FeRuIr₆ (Cmmm, no. 65) by DFT (LDA) (remark: not the ground state; doubtful: it includes the strain energy of another functional's geometry) => mixing enthalpy with respect to I4/mmm RuIr₃ and I4/mmm FeIr₃ 3.887 meV atom⁻¹